Simulation summary

Formula, System, Functional, Remark, Result
amorphous InGaZnO4 with a low mass density of 5.24 g cm⁻³, "O atom (bonded to 1 In, 1 Ga and 1 Zn at 1.83 to 2.06 Å), defect-free, quenched sample 6", r²SCAN with semicore states, such values missed their lab check; a learned potential made the glass, ¹⁷O C_Q 5.10 MHz
"hydroxylated α-cristobalite SiO2(101) (single silanols, 4.9 OH/nm²)", "band of the antisymmetric Hf-Cl stretch of Cl bonded to Hf (the lower in wavenumber of 2 such; one mode per cell) at the reacting site after the step Hf-O-H* + HfCl4 → Hf-O-HfCl3* + HCl (earlier: HfCl4 binds at O-H and loses Cl as HCl, then H2O replaces the grafted group's Cl with OH, releasing HCl (three times)), 1.6 nm² cell", r²SCAN+rVV10, the product may have lower forms, ⟨d⟩ of the stretching bonds 2.402 angstrom; Cartesian interatomic force constant along the bond 9.9 eV/Å²